First-principles data

Within DFT (PBE), InAlO3 in R3c is found to have a bulk modulus of 167 GPa. NbWC in P3m1 was studied in DFT (PBEsol), where its bulk modulus equals 283 GPa. CoAgCu in P3m1 was studied in PET-OMat-S (machine-learned potential) (remark: not the ground state), where its bulk modulus equals 129 GPa. ScCu2InO4 in P-3m1 was studied in MACE-MPA-0 (machine-learned potential), where its bulk modulus equals 123 GPa.